Simulation summary

We ran r2SCAN+rVV10 on CrTeSe (P3m1) and found that its DOS at the Fermi level (SOC included) is 0.42 per eV per atom.

We ran r2SCAN on IrRh₂Co (I-4m2) and found that its DOS at the Fermi level (SOC included) is 0.78 per eV per atom and its cohesive energy including spin-orbit coupling is 5.39 eV per atom.

When AmCuFr₂Br₆ (Fm-3m) is calculated with r2SCAN+rVV10, the DOS at the Fermi level (SOC included) is 0.41 per eV per atom.

We ran r2SCAN on Ir₃RhCa₂Ge₄ (P-4m2) and found that its DOS at the Fermi level (SOC included) is 0.40 per eV per atom.

We ran r2SCAN on NiHf₂Ge₂ (C2/m) and found that its DOS at the Fermi level (SOC included) is 0.52 per eV per atom.

We ran r2SCAN+rVV10 on Ta₄AgS₈ (Pm) and found that its DOS at the Fermi level (SOC included) is 0.36 per eV per atom.

When SnZn₂ (Imm2) is calculated with r2SCAN, the DOS at the Fermi level (SOC included) is 0.27 per eV per atom.

We ran r2SCAN on ordered W₀.₂₅Mo₀.₇₅ (R-3m) and found that its DOS at the Fermi level (SOC included) is 0.50 per eV per atom.

When ordered Hf₀.₂Ti₀.₈Mn (P4/mmm) is calculated with r2SCAN, the DOS at the Fermi level (SOC included) is 0.95 per eV per atom and the cohesive energy including spin-orbit coupling is 4.18 eV per atom.

When Bi₂AgSr (I4/mmm) is calculated with r2SCAN+rVV10, the DOS at the Fermi level (SOC included) is 0.39 per eV per atom.

We ran r2SCAN on Am₃Rb₂O₆ (C2/m) and found that its DOS at the Fermi level (SOC included) is 0.26 per eV per atom.

When Sr3Al2TaO9 (P-3m1) is calculated with r2SCAN, the DOS at the Fermi level (SOC included) is 0.22 per eV per atom.

When PtRu₅V₆ (Cmmm) is calculated with r2SCAN, the DOS at the Fermi level (SOC included) is 0.98 per eV per atom and the cohesive energy including spin-orbit coupling is 5.59 eV per atom.

When SnPdAgSe₄ (Imma) is calculated with r2SCAN, the DOS at the Fermi level (SOC included) is 0.34 per eV per atom.

When Bi₃AuPd₆ (C2/m) is calculated with r2SCAN, the DOS at the Fermi level (SOC included) is 0.57 per eV per atom.

We ran r2SCAN on ZnPtIrHf (F-43m) and found that its DOS at the Fermi level (SOC included) is 0.57 per eV per atom and its cohesive energy including spin-orbit coupling is 5.55 eV per atom.

We ran r2SCAN on IrTa₃ (Pm-3n) and found that its DOS at the Fermi level (SOC included) is 0.29 per eV per atom and its cohesive energy including spin-orbit coupling is 7.80 eV per atom.

We ran r2SCAN on Al₃Ir₂Ca₂ (C2/m) and found that its DOS at the Fermi level (SOC included) is 0.44 per eV per atom and its cohesive energy including spin-orbit coupling is 4.72 eV per atom.

When Al₂Ir₂CoMnTi₂ (P-4m2) is calculated with r2SCAN, the DOS at the Fermi level (SOC included) is 0.37 per eV per atom and the cohesive energy including spin-orbit coupling is 5.47 eV per atom.

We ran r2SCAN on Pt₃Pd₄Hf (Immm) and found that its DOS at the Fermi level (SOC included) is 0.68 per eV per atom.

We ran r2SCAN on AuAc₄O₇ (C2/m) and found that its DOS at the Fermi level (SOC included) is 0.04 per eV per atom.

We ran r2SCAN on ZnAgIrMg (F-43m) and found that its DOS at the Fermi level (SOC included) is 0.34 per eV per atom.

When IrYSb (Pnma) is calculated with r2SCAN, the DOS at the Fermi level (SOC included) is 0.44 per eV per atom.

When AuEu (Pnma) is calculated with r2SCAN, the DOS at the Fermi level (SOC included) is 1.00 per eV per atom.